First-principles data

With HSE06-D3(BJ)//r²SCAN+rVV10, we obtain for the reaction O-H* + O-Ta(NtBu)(NMe2)2* → (O)2Ta(NtBu)(NMe2)* + HNMe2 (later ligand exchange; following O-H* + Ta(NtBu)(NMe2)3 → O-Ta(NtBu)(NMe2)2* + HNMe2; the grafted Ta is bonded to one O of the surface) on a-SiO$_2$ slab with a surface OH concentration of 4.1 per nm² (calculated in a cell of 1.45 square nanometers) (remark: not checked against measurements; may be largely strain; one patch of a glass that a learned potential made) a reaction energy (to the separated products) of 0.43 eV, a reaction energy (to the adsorbed products, before desorption) of -0.28 eV and a desorption energy of the gaseous product of 0.71 eV. Calculations on one impact of a neutral 35 eV Ar atom on initially bare Si(100), with buckled dimers (p(2×2)), after adding 10.2 Cl per nm² (incident along the normal, aimed at a point 0.1 Å from the highest Si atom, on a line that passes 1.85 Å from Cl 1.0 Å above the top and 0.10 Å from Si at the top, slab at 0 K, depths below the host's highest atom, negative above it) with r²SCAN molecular dynamics (remark: one trajectory, not a mean) yield a distance from the projectile to its nearest atom (at 1 fs) of 3.67 Å, a distance from the projectile to its nearest atom (at 6 fs) of 3.12 Å, a distance from the projectile to its nearest atom (at 11 fs) of 2.63 Å, a distance from the projectile to its nearest atom (at 16.2 fs) of 2.25 Å, a distance from the projectile to its nearest atom (at 22 fs) of 1.67 Å and a distance from the projectile to its nearest atom (at 26.4 fs) of 1.49 Å. Calculations on F on O's site in amorphous In-Ga-Zn oxide (In:Ga:Zn = 5:1:6) (at an O site originally bonded to Ga at 1.90 Å, Zn at 1.97 Å, In at 2.11 Å, Zn at 2.12 Å) with HISS (remark: a learned potential made the glass; not checked against measurements; one site in one model) yield a Fermi level, counted upwards from the conduction band minimum, at which the ion takes two electrons and parts into a neutral O vacancy and a distant ion (charge +1) of 0.63 eV. Calculations on a carbon-on-oxygen substitution ($\mathrm{C_{O}}$) in sapphire (Al$_2$O$_3$) (neutral charge state, spin moment 2 μ$_B$, defect density 1×10²⁰ cm⁻³) with r²SCAN + T-matrix and Boltzmann transport (remark: this method missed its lab check; leaves out scattering by the defect's spin or reorientation) yield a lattice thermal conductivity at 300 K (perpendicular to c) of 36.6 W/(m K) and a lattice thermal conductivity at 300 K (along c) of 37.9 W/(m K). With harmonic transition-state theory on rev-vdW-DF2, we obtain for MoO$_2$Cl$_2$* → MoO$_2$Cl* + Cl* on Mo(110) precovered with 3.6 C$_2$H$_5$/nm² (1.12 nm² of surface per periodic cell) (remark: this method missed its lab check on clean surfaces' barriers; the layer rearranges into a higher form than its reference, and a lower one may exist; it may split as it lands; no saddle, and the path may rise further; may be too fast, as any rise to the separated fragments isn't counted) a log10 of the forward rate constant in s⁻¹ (200 °C) of 9.9, a log10 of the forward rate constant in s⁻¹ (300 °C) of 10.5 and a log10 of the forward rate constant in s⁻¹ (400 °C) of 10.8. With HSE06 on r²SCAN geometries, we obtain for an O atom (bonded to 3 Ga and 1 Zn; 3.96 Å from the defect) at an O vacancy holding one H (charge +1; as H on metal; the missing O was bonded to 3 Ga; nearest metals Ga at 1.9 Å, Ga at 2.0 Å, Ga at 2.3 Å, Ga at 3.4 Å and Ga at 3.4 Å) in non-crystalline Ga-Zn oxide of metal composition Ga:Zn = 5:1 (remark: such values missed their lab check; a learned potential made the glass) a quadrupole coupling C_Q of ¹⁷O of 4.35 MHz. Calculations on a surface Hf atom (bonded to 4 F and O, and to 2 N of the adsorbate; 0.3 Å above the adsorbate-free surface's top heavy atom) beside intact adsorbed Sn(NMe2)4 on fluorinated monoclinic HfO$_2$($\bar{1}$11) with a surface F density of 18.3 × 10¹⁴ cm⁻² (surface coverage 0.76 nm⁻²) with r²SCAN+rVV10 (remark: the surface is metastable, as it has a lower form; a bond of the surface opens) yield a shortest bond length Hf-F of 1.95 Å, a longest bond length Hf-F of 2.15 Å, a bond length Hf-O of 2.10 Å, a shortest bond length Hf-N (to the adsorbate) of 2.26 Å and a longest bond length Hf-N (to the adsorbate) of 2.38 Å. With r²SCAN+rVV10 with HSE06 band edges, we obtain for interstitial Cl in Al2SbAs [P-4m2] (an ordered alloy, with the pure elements as reservoirs) (remark: a lower state may be missing; not checked against measurements) a formation energy with Fermi level in mid gap of 0.45 eV and a most stable charge with Fermi level in mid gap of -1 e. With HSE06, we obtain for Sc on Zr's site next to Sc on Zr's site in monoclinic ZrO2 [P21/c] (in its lowest form at each charge) (remark: not checked against measurements) a relaxation volume (charge 0) of -1.2 Å³, a slope of the formation energy with tensile biaxial strain in the (001) plane (charge 0) of -4 meV/% and a slope of the formation energy with tensile strain under uniaxial stress along [100] (charge 0) of -17 meV/%. Calculations on gaseous BMe2(NC4H8) (name: dimethyl(pyrrolidino)borane) with binary-encounter-Bethe (BEB) theory on G0W0 levels//ωB97X-D3(BJ) (remark: not checked against measurements) yield an electron energy at the peak of the ionization cross section of 72 eV. Calculations on a C atom (in C3H7O; bonded to H, O and 2 C) of the adsorbed product of the step Ti(OiPr)4 → Ti(OiPr)3* + OiPr* on bare, unpassivated (101) surface of the anatase polymorph of TiO$_2$ (surface coverage 0.86 nm⁻²) with r²SCAN ΔSCF on r²SCAN+rVV10 geometries (remark: not checked against measurements; the product may have lower forms) yield a core-level C 1s binding-energy shift (relative to C bonded to H, O and 2 C in gaseous Ti(OiPr)4) of -0.09 eV, an initial-state part of the C 1s shift (relative to C bonded to H, O and 2 C in gaseous Ti(OiPr)4) of 1.14 eV and a final-state (screening) part of the C 1s shift (relative to C bonded to H, O and 2 C in gaseous Ti(OiPr)4) of -1.23 eV. With RPBE on rescaled r²SCAN geometries, we obtain for Br bound to the Si vacancy in Co1 Si1 [No. 198] (Br neighboring 7 Co and 6 Si, vacancy creation included, reference states: Br$_2$(g) for added Br, elemental silicon for removed Si) (remark: not checked against measurements) a solution energy (without zero-point energy) of 5.36 eV and a solution energy (with zero-point energy from r2SCAN) of 5.39 eV. Calculations on a surface N atom (bonded to 3 Si; 2.0 Å below the adsorbate-free surface's top heavy atom; one of 2 alike) beside intact adsorbed BCl3 on pristine β-Si$_3$N$_4$(10$\bar{1}$0) (surface coverage 0.76 nm⁻²) with PBEsol ΔSCF on r²SCAN+rVV10 geometries (remark: its lab check passed, but had no case like this; at best metastable, as a reacted form is lower; a bond of the surface opens) yield a core-level N 1s binding energy (from the vacuum level of the adsorbate-free surface, calibrated to one measured line) of 403.37 eV and a core-level N 1s binding-energy shift (relative to the substrate's own line) of -0.29 eV. With HSE06, we obtain for a Si dangling bond (backed by two Si and one O) with added F near the interface of Al-doped HfO2/SiO2 on Si(001) (at a depth of 0.6 Å in Si, measured from interface 1 between its upper (001) face and SiO$_2$) (remark: one site in one model; the site was built around H, so may be tight; a lower structure may be missing; not checked against measurements) a binding energy (positive if bound) relative to interstitial F 6.6 Å into the Si (Fermi level at the VBM of Si) of 2.70 eV, a binding energy (positive if bound) relative to interstitial F 6.6 Å into the Si (Fermi level at mid-gap of Si) of 3.56 eV and a binding energy (positive if bound) relative to interstitial F 6.6 Å into the Si (Fermi level at the CBM of Si) of 3.51 eV. Calculations on gaseous Ti(SiH3)4 (name: tetrakis(silyl)titanium) with binary-encounter-Bethe (BEB) theory on G0W0 levels//ωB97X-D3(BJ) (remark: not checked against measurements) yield a total electron-impact ionization cross section at 10 eV of 0.404 Å², a total electron-impact ionization cross section at 12 eV of 1.60 Å², a total electron-impact ionization cross section at 15 eV of 5.51 Å², a total electron-impact ionization cross section at 20 eV of 11.8 Å², a total electron-impact ionization cross section at 30 eV of 19.4 Å² and a total electron-impact ionization cross section at 50 eV of 23.6 Å². Calculations on double-layer WSi$_2$N$_4$ with no interlayer rotation and AbBcBbA BcCaCcB stacking order (under a normal load of 8 GPa, stacking sequence read from the bottom, uppercase = anion) with HSE06 on r²SCAN+rVV10 geometries (remark: not checked against measurements) yield a mean electrostatic potential at the upper layer's atoms minus the lower's of 329.0 mV. With ωB97M-V//ωB97X-D3(BJ), we obtain for the reactant complex of the gas-phase protolysis GeCl4 + HN(CH3)2 → GeCl3N(CH3)2 + HCl (singlet) (remark: not checked against measurements) an enthalpy at 298 K relative to the separated reactants of -36.2 kJ/mol. With HSE06, we obtain for migration of the platinum interstitial in zincite (ZnO) (path: the lowest for long-range travel within one plane, charge +1) (remark: a rival form or path lies close; not checked against measurements) a migration volume (positive if pressure raises the barrier) of -1.3 Å³. Calculations on the reaction SiH* → H* + Si* on Si-terminated Mo3Si(110) precovered with 8.9 C per nm² (1.35 nm² of surface per periodic cell) with RPBE//rev-vdW-DF2 (remark: the surface itself rearranges; the layer rearranges into a higher form than its reference, and a lower one may exist; the barrier may be far too high, as the path may not begin at the reactant's lowest pose; may include a further rebuilding of the surface) yield an activation barrier from the adsorbed reactant of 0.92 eV. With PBEsol on HSE06 geometries, we obtain for the complex formed by gallium on a lattice site and a single vacancy ($\mathrm{Ga_{Ge}}$–$\mathrm{V_{Ge}}$) in diamond-cubic Ge (at the measured lattice, charge -2, spin 1/2, about Cs symmetry, nucleus: Ga with 3 Ge at 2.43 Å, part of the defect, 3.73 Å from the atom with the most spin) (remark: probably depends on the cell's size; sensitive to the k-mesh) a net spin on the atom (in its Voronoi cell) of 0.006 electrons. With rev-vdW-DF2, we obtain for the band of the torsion of CH3 bonded to Si (one mode per cell) at the reacting site after the step SiMe3(NMe2) → SiMe3* + NMe2* on GaN(10$\bar{1}$0) (bare) (cell covering 1.0 square nanometres) (remark: the product may have lower forms) a harmonic wavenumber of 315 cm-1. Calculations on an In atom (neighbours O at 2.05, 2.12, 2.14, 2.28 and 2.36 Å; H at 1.99 Å; nearest metal Zn at 2.94 Å; 1.99 Å from the defect) at an O vacancy holding one H (charge 0; as H on metal; the missing O was bonded to 3 In and 1 Zn; nearest metals Zn at 1.8 Å, In at 2.2 Å, In at 2.4 Å, In at 2.4 Å and Ga at 3.7 Å) in amorphous InGaZnO$_4$ with LAK on r²SCAN geometries (remark: a learned potential made the glass; it may ionize in a larger cell; this form is never the stable one in HSE06) yield a net s spin on the atom (in its PAW sphere) of 0.020 electrons, a net p spin on the atom (in its PAW sphere) of 0.020 electrons and a net d spin on the atom (in its PAW sphere) of 0.005 electrons. Calculations on an antiparallel bilayer of CdI2-type ZnBr2 on GaSe in AbbA CbA stacking (sites lettered from the bottom, anions in capitals, strained to a common lattice) with LDA (remark: not checked against measurements) yield a valence band maximum relative to the vacuum above of -5.863 eV and a conduction band minimum relative to the vacuum above of -3.850 eV. With r²SCAN, we obtain for diffusion of the Si self-interstitial along the coincidence interface of B20 CoSi(001) with Ta-terminated WC-type TaN(0001) (matched at 8:21 surface cells, rotated by 0°, TaN strained by -0.5% and -1.5%) (remark: this method missed its lab check; an idealized interface; a path might leave an antisite behind; the host has moments that may be an artifact; not relaxed in its magnetic state; the defect's lowest form includes an antisite, and might come apart; r2SCAN probably overstates its magnetism; the interface was relaxed in a higher electronic state) a migration barrier in the easiest direction minus the bulk's of 1.25 eV. Calculations on a Cl atom (in Cl2Ti; bonded to Ti; one of 2 alike) of the adsorbed product of the step TiCl3* → TiCl2* + Cl* (earlier: TiCl4 dissociates at its bond to Cl) on uncovered (111) face of platinum (surface coverage 0.94 nm⁻²) with r²SCAN ΔSCF on r²SCAN+rVV10 geometries (remark: its lab check passed, but had no case like this; the program warned about the relaxation's electronic state; the product may have lower forms) yield a core-level Cl 2p3/2 binding energy (from the Fermi level, calibrated to one measured line) of 197.90 eV. Calculations on the band of the in-plane vibration of H bonded to three Rh (the lower in wavenumber of 2 such; one mode per cell) at the reacting site before the step OMe* + H* → MeOH (earlier: MeOH dissociates at a bond to H) on uncovered (111) face of rhodium (cell covering 1.0 square nanometres) with r²SCAN+rVV10 (remark: such values missed their lab check in r2SCAN+rVV10) yield a harmonic wavenumber of 726 cm-1 and a harmonic wavenumber with D in place of H of 514 cm-1. With HISS, we obtain for a Si vacancy near the SiO$_2$/Si$_{0.75}$Ge$_{0.25}$(110) interface (Si$_{0.75}$Ge$_{0.25}$ strained to Si) (distance into Si$_{0.75}$Ge$_{0.25}$ from interface 1: 8.7 Å, first coordination shell of 3 Ge and 1 Si) (remark: one site in one model; the same calculation in HSE06 missed its lab check) a transition level above valence band of Si0.75Ge0.25 (0/-1) of 0.79 eV. Calculations on a magnesium-on-silicon substitution ($\mathrm{Mg_{Si}}$) in 3C-SiC [No. 216] (3C polytype, charge 0, spin 1, about C3v symmetry, nucleus: C with 4 Si at 1.88 to 1.89 Å, 2.92 Å from the atom with the most spin, mean of 6 alike) with r²SCAN on HSE06 geometries yield a net spin on the atom (in its Voronoi cell) of 0.050 electrons. With r²SCAN, we obtain for a free-standing 1.24 nm thick (111) film of Cu [Fm-3m] (6 atomic layers, with 9 Cl atoms/nm² adsorbed in an ordered layer on the top face) a density of states at the Fermi level (per atom of the conductor) of 0.318 states/(eV atom). Calculations on the aqueous reaction HCl + Ga(OH)2(OGaCl2(H2O))(H2O) → GaCl3(H2O) + Ga(OH)3(H2O) (undissociated molecules at 1 mol/L in pure water, no explicit solvent) with ωB97M-V/SMD//B3LYP-D4 (remark: checked against only a few measurements) yield a Gibbs energy of reaction at 25 °C of -19.4 kJ/mol and an electronic energy of reaction of -10.0 kJ/mol. With LAK on r²SCAN geometries, we obtain for an In atom (bonded to 6 O; 3.84 Å from the defect) at an O vacancy holding one H (charge +1; as H on metal; the missing O was bonded to 1 In and 2 Zn; nearest metals Zn at 1.9 Å, In at 1.9 Å, Zn at 1.9 Å, Ga at 3.5 Å and Ga at 3.7 Å) in amorphous In-Ga-Zn oxide (In:Ga:Zn = 1:2:1) (remark: such values missed their lab check, which had only other elements; a learned potential made the glass; includes a lasting rearrangement of the glass) a quadrupole coupling C_Q of ¹¹⁵In of -85 MHz. Calculations on Ar bound to a monovacancy in Pd [No. 225] (Ar coordination: 12 Pd, includes vacancy creation, reference state: gaseous Ar) with r²SCAN+rVV10 on rescaled r²SCAN geometries (remark: not checked against measurements; run without spin, though r2SCAN would give the crystal moments) yield a solution energy (without zero-point energy) of 4.55 eV and a solution energy (with zero-point energy from r2SCAN) of 4.58 eV.